compound & symmetry & system & functional & ionization energy [eV] \\
\hline
GaAlAs2 & R3m & (11-20) surface, 4.0 Å film & DFT-PBEsol & 5.44 \\
BiSbSe2I2 & P2_1/m, no. 11 & 2D form, 1 layer thick & HSEsol & 6.36 \\
Ge3Si & R3m, no. 160 & (11-20) slab, H-terminated 9.8 Å slab & DFT-r2SCAN & 4.55 \\
GaTe & - & 2D form & LAK & 5.52 \\
SnSSe & C2/m, no. 12 & 2D form, 2 layers thick & PBE+D3(BJ) & 6.07 \\
LiAlS2 & P3m1, no. 156 & (11-20) slab, thickness t = 5.6 Å & HSE06@PBE & 7.09 \\
Si2GeSn & R3m, no. 160 & (11-20) slab, H-terminated 4.1 Å slab & DFT-HSE06 & 5.42 \\
Sb2S3 & Pnma & sheet, 1 layer & DFT (LDA) & 5.59 \\